Computed values

When β-tungsten disilicide is calculated with r²SCAN, the theoretical density is 9.96 g/cm³, the energy above the lowest-energy combination of other phases is 72 meV atom⁻¹ and the atomisation energy per atom is 6.01 eV per atom. In experiments on it, the density is 10.12 g/cm³ (CrSi2 type (C40), X-ray density). We ran r2SCAN+rVV10 on Na₂SrSnTe₄ [I-42m] and found that its theoretical density is 4.49 g/cm³ and its atomisation energy per atom is 3.18 eV per atom. We ran r²SCAN on AuTa₅AsN₃ [P3m1] and found that its theoretical density is 15.23 g/cm³, its energy above the lowest-energy combination of other phases is 314 meV atom⁻¹, its atomisation energy per atom is 6.71 eV per atom and its density of states at the Fermi level is 0.40 per eV per atom. We ran r2SCAN+U on Mg₂MnO₃ [P-3m1] and found that its theoretical density is 4.25 g/cm³. We ran r²SCAN on gamma′-tetranickel nitride and found that its theoretical density is 8.16 g/cm³ and its density of states at the Fermi level is 1.30 per eV per atom. We ran r²SCAN on tetragonal bismuth titanate and found that its theoretical density is 8.18 g/cm³, its energy above the lowest-energy combination of other phases is 58 meV atom⁻¹ and its atomisation energy per atom is 5.25 eV per atom. Experiment gives it a density of 7.96 g/cm³ (tetragonal). When potassium trifluoroargentate(II) [Pnma] is calculated with r2SCAN+rVV10, the theoretical density is 4.37 g/cm³. When NbCo₂Rh₅ [P4/mmm] is calculated with r²SCAN, the theoretical density is 11.06 g/cm³, the atomisation energy per atom is 5.64 eV per atom and the density of states at the Fermi level is 0.684 per eV per atom. We ran r2SCAN+rVV10 on strontium iodide [C2/m] and found that its theoretical density is 3.63 g/cm³ and its atomisation energy per atom is 3.52 eV per atom. As measured, SrI2 (Pbca) has a density of 4.41 g/cm³ and a cohesive energy of 225.5 kcal/mol. We ran r²SCAN on KRhF₆ [R-3] and found that its theoretical density is 3.71 g/cm³, its energy above the lowest-energy combination of other phases is -61 meV atom⁻¹ and its atomisation energy per atom is 3.51 eV per atom. We ran r²SCAN on Li₇NiN₂ [R-3m] and found that its theoretical density is 1.63 g/cm³, its energy above the lowest-energy combination of other phases is 39 meV atom⁻¹, its atomisation energy per atom is 2.84 eV per atom and its density of states at the Fermi level is 0.25 per eV per atom. When BaMn₂Bi₂ [I4/mmm] is calculated with r2SCAN+rVV10, the theoretical density is 7.54 g/cm³, the energy above the lowest-energy combination of other phases is -9 meV atom⁻¹ and the atomisation energy per atom is 3.39 eV per atom. When LiNpCu2P2 [P-3m1] is calculated with r²SCAN, the theoretical density is 7.85 g/cm³, the energy above the lowest-energy combination of other phases is -47 meV atom⁻¹, the atomisation energy per atom is 4.25 eV per atom and the density of states at the Fermi level is 0.10 per eV per atom. We ran r²SCAN on Sc₂InGa [P4/mmm] and found that its theoretical density is 5.58 g/cm³, its energy above the lowest-energy combination of other phases is 28 meV atom⁻¹, its atomisation energy per atom is 3.92 eV per atom and its density of states at the Fermi level is 0.60 per eV per atom. We ran r²SCAN on Lu₃CdN [Pm-3m] and found that its theoretical density is 10.62 g/cm³, its energy above the lowest-energy combination of other phases is -42 meV atom⁻¹, its atomisation energy per atom is 4.77 eV per atom and its density of states at the Fermi level is 0.14 per eV per atom. We ran PBE on C11b Cr₂Al and found that its theoretical density is 5.67 g/cm³, its energy above the lowest-energy combination of other phases is -53 meV atom⁻¹, its atomisation energy per atom is 4.03 eV per atom and its density of states at the Fermi level is 0.29 per eV per atom. In experiments on it, the density is 5.633 g/cm³ (X-ray).